DFT results

| crystal | system | method | lattice constant a [Å] | lattice constant c [Å] | mean distance from the doped site to its 4 nearest neighbours [Å] | change in volume per atom [%] |
|---|---|---|---|---|---|---|
| langasite-type Zn3Ba3P2TeO14 | P-site Ge (Ge(P)), site fraction 1/4 | GGA-PBE | 8.657 | 5.368 | 1.775 | 1.046 |